Computed values

Q: What does DFT (LDA) give for the rhombohedral ordered In0.25Al0.75Sb (11-20) surface (R3m, No. 160) (4.4 Å film) (remark: doubtful: it includes the strain energy of another functional's geometry)?
A: The surface energy per unit area is 0.58 J/m².

Task: estimate the DFT (r2SCAN) result for the monoclinic Sc2Al3Ge2 (1 0 0) surface (C2/m, No. 12) (14.4 Å film).
Answer: surface energy per unit area 1.25 J/m²

Task: estimate the DFT (LDA) result for the monoclinic Hf4S (0 0 1) surface (P2/c, No. 13) (5.7 Å film) (remark: doubtful: it includes the strain energy of another functional's geometry).
Answer: surface energy per unit area 2.02 J/m²

Task: estimate the DFT (LDA) result for the tetragonal Ti2NbCN2 (1 1 0) surface (I4/mmm, No. 139) (8.6 Å film) (remark: doubtful: it includes the strain energy of another functional's geometry).
Answer: surface energy per unit area 1.82 J/m²

Task: estimate the HISS result for the (010) surface of Zr6FeCo5 (Cmmm) (13.3 Å film) (remark: doubtful: it includes the strain energy of another functional's geometry).
Answer: surface energy per unit area 2.19 J/m²

Task: estimate the hybrid DFT (HSE06) result for the cubic EuPd3 (1 1 1) surface (Pm-3m, No. 221) (9.5 Å film) (remark: doubtful: it includes the strain energy of another functional's geometry).
Answer: surface energy per unit area 0.93 J/m²

Task: estimate the PET-OMAD-S (machine-learned potential) result for the hexagonal ScAgGe (11-20) surface (P-6m2, No. 187) (10.8 Å film).
Answer: surface energy per unit area 1.36 J/m²

Task: estimate the DFT (r2SCAN) result for the (11-20) surface of Hf2NiCu3Ga2 (P3m1) (8.2 Å film).
Answer: surface energy per unit area 2.01 J/m²

Task: estimate the r2SCAN+SOC result for the rhombohedral Sc2Pd2Sn (0001) surface (R-3m, No. 166) (9.8 Å film).
Answer: surface energy per unit area 1.36 J/m²

Task: estimate the DFT (r2SCAN) result for the tetragonal ordered Nb2W0.5Mo2.5 (1 1 0) surface (P4/mmm, No. 123) (6.8 Å film).
Answer: surface energy per unit area 2.96 J/m²

Task: estimate the SG4 result for the monoclinic LaTeO4F (0 1 0) surface (C2/m, No. 12) (7.6 Å film) (remark: doubtful: it includes the strain energy of another functional's geometry).
Answer: surface energy per unit area 0.29 J/m²

Q: What does hybrid DFT (HSE06) give for the monoclinic Au8Al (1 0 0) surface (C2/m, No. 12) (4.4 Å film) (remark: doubtful: it includes the strain energy of another functional's geometry)?
A: The surface energy per unit area is 0.98 J/m².

Task: estimate the DFT (LDA) result for the tetragonal Co5Si (1 0 1) surface (P4/mmm, No. 123) (9.9 Å film) (remark: doubtful: it includes the strain energy of another functional's geometry).
Answer: surface energy per unit area 3.04 J/m²

Q: What does DFT (r2SCAN) give for the (110) surface of HfTe4 (P4/mcc) (9.2 Å film)?
A: The surface energy per unit area is 0.09 J/m².

Q: What does HISS give for the monoclinic BaN6 (0 1 0) surface (P2_1/m, No. 11) (10.8 Å film) (remark: doubtful: it includes the strain energy of another functional's geometry)?
A: The surface energy per unit area is 0.30 J/m².

Q: What does DFT (r2SCAN) give for the tetragonal YFePdSi2 (1 0 0) surface (I-4m2, No. 119) (5.9 Å film) (remark: doubtful: it includes the strain energy of another functional's geometry)?
A: The surface energy per unit area is 1.79 J/m².